Calculated properties

NiAs (nickel arsenide), (11-20) thin film, ca. 7 Å thick, outermost nickel exchanged for manganese / DFT (PBEsol) / net magnetic moment μ: 0.70 μB per atom